Computed values

## rs-Zn₀.₆₇Mg₀.₃₃O with 4.17% La and 2.08% charge-compensating vacancies on the cation sites, relaxed lattice parameters and positions (zero stress), one Zn₂₉Mg₁₆La₂O₄₈ SQS, no configurational averaging
r2SCAN+rVV10 results
mean Zn charge state from Bader partitioning, positive for electron loss: 1.31 e
mean Mg charge state from Bader partitioning, positive for electron loss: 1.75 e
mean La charge state from Bader partitioning, positive for electron loss: 2.02 e
mean O charge state from Bader partitioning, positive for electron loss: -1.46 e

## wurtzite-structure BeO with 33.3% of its cation sites occupied by Zn, relaxed lattice parameters and positions (zero stress), one Be₃₂Zn₁₆O₄₈ SQS, no configurational averaging
r2SCAN+rVV10 results
mean Zn charge state from Bader partitioning, positive for electron loss: 1.28 e

## layered hexagonal ZnS alloyed with Cd (33.3% of the cation sublattice), flat layers imposed, relaxed lattice parameters and positions (zero stress), one Zn₃₂Cd₁₆S₄₈ SQS, no configurational averaging
r2SCAN+rVV10 results
mean Zn charge state from Bader partitioning, positive for electron loss: 1.00 e
mean Cd charge state from Bader partitioning, positive for electron loss: 0.98 e
mean S charge state from Bader partitioning, positive for electron loss: -0.99 e